[r2SCAN with HSE06's shift] amorphous 53.9B2O3·20Al2O3·26.1ZrO2 (remark: a learned potential made the glass): calculated E_Tauc = 5.73 eV, refractive index n at λ = 633 nm = 1.671
[r2SCAN with HSE06's shift] amorphous Zn63Si14W14Hf9 oxide (remark: a learned potential made the glass): calculated E_Tauc = 3.85 eV, refractive index n at λ = 633 nm = 1.953
[r2SCAN with HSE06's shift] a-Sn6Sb39Te29Se26 (remark: a learned potential made the glass; this method failed a lab check: Tauc gap, between like materials): calculated E_Tauc = 0.744 eV
[r2SCAN with HSE06's shift] amorphous Ge64Zr21Ta9Bi6 oxide (remark: a learned potential made the glass): calculated E_Tauc = 4.94 eV, refractive index n at λ = 633 nm = 1.841
[r2SCAN with HSE06's shift] a-Ge5Sb58S37 (remark: a learned potential made the glass; this method failed a lab check: Tauc gap, between like materials): calculated E_Tauc = 0.439 eV
[r2SCAN with HSE06's shift] a-Si0.78B0.22O0.849N0.694 (remark: a learned potential made the glass): calculated E_Tauc = 4.93 eV, refractive index n at λ = 633 nm = 1.706
[r2SCAN with HSE06's shift] amorphous 45.5La2O3·29.9SiO2·20.9HfO2·3.7Ta2O5 (remark: a learned potential made the glass): calculated E_Tauc = 5.54 eV, refractive index n at λ = 633 nm = 1.980
[r2SCAN with HSE06's shift] amorphous 88ZrO2·5HfO2·7TeO2 (remark: a learned potential made the glass): calculated E_Tauc = 4.57 eV, refractive index n at λ = 633 nm = 2.195
[r2SCAN with HSE06's shift] a-Si0.63Al0.25Ba0.12O0.952N0.535 (remark: a learned potential made the glass): calculated E_Tauc = 5.28 eV, refractive index n at λ = 633 nm = 1.752
[r2SCAN with HSE06's shift] amorphous 74.3HfO2·14.7TiO2·4.7Al2O3·6.3ZrO2 (remark: a learned potential made the glass): calculated E_Tauc = 4.24 eV, refractive index n at λ = 633 nm = 2.125
[r2SCAN with HSE06's shift] a-Hf0.7La0.3O1.105N0.497 (remark: a learned potential made the glass): calculated E_Tauc = 3.70 eV, refractive index n at λ = 633 nm = 2.290
[r2SCAN with HSE06's shift] amorphous 18ZnO·5GeO2·77TeO2 (remark: a learned potential made the glass): calculated E_Tauc = 3.58 eV, refractive index n at λ = 633 nm = 2.124
[r2SCAN with HSE06's shift] a-Sn14Ge18Sb27Te41 (remark: a learned potential made the glass; this method failed a lab check: Tauc gap, between like materials): calculated E_Tauc = 0.328 eV
[r2SCAN with HSE06's shift] amorphous 69.1ZrO2·21.2Sc2O3·9.7SrO (remark: a learned potential made the glass): calculated E_Tauc = 5.17 eV, refractive index n at λ = 633 nm = 2.116
[r2SCAN with HSE06's shift] amorphous 82SiO2·12.4Al2O3·5.6CaO (remark: a learned potential made the glass): calculated E_Tauc = 6.98 eV, refractive index n at λ = 633 nm = 1.511
[r2SCAN with HSE06's shift] a-Ge24As14Se62 (remark: a learned potential made the glass; this method failed a lab check: Tauc gap, between like materials): calculated E_Tauc = 1.58 eV
[r2SCAN with HSE06's shift] a-(HfO2)0.61(ZrO2)0.39 (remark: a learned potential made the glass): calculated E_Tauc = 5.19 eV, refractive index n at λ = 633 nm = 2.140
[r2SCAN with HSE06's shift] a-In15Sb27Se58 (remark: a learned potential made the glass; this method failed a lab check: Tauc gap, between like materials): calculated E_Tauc = 1.26 eV
[r2SCAN with HSE06's shift] amorphous 54.3HfO2·26.6ZrO2·12.8SiO2·6.4Ta2O5 (remark: a learned potential made the glass): calculated E_Tauc = 5.17 eV, refractive index n at λ = 633 nm = 2.061
[r2SCAN with HSE06's shift] amorphous 43.1HfO2·19.8Al2O3·37.1ZrO2 (remark: a learned potential made the glass): calculated E_Tauc = 5.37 eV, refractive index n at λ = 633 nm = 2.030
[r2SCAN with HSE06's shift] a-Si15As7Se78 (remark: a learned potential made the glass; this method failed a lab check: Tauc gap, between like materials): calculated E_Tauc = 1.81 eV
[r2SCAN with HSE06's shift] amorphous 62.6ZrO2·15.3Al2O3·14.7SiO2·7.4Ta2O5 (remark: a learned potential made the glass): calculated E_Tauc = 5.19 eV, refractive index n at λ = 633 nm = 1.990
[r2SCAN with HSE06's shift] a-Hf0.54Zr0.2Y0.15Si0.11O1.065N0.573 (remark: a learned potential made the glass): calculated E_Tauc = 3.48 eV, refractive index n at λ = 633 nm = 2.304
[r2SCAN with HSE06's shift] a-Ge15Te8S77 (remark: a learned potential made the glass; this method failed a lab check: Tauc gap, between like materials): calculated E_Tauc = 2.00 eV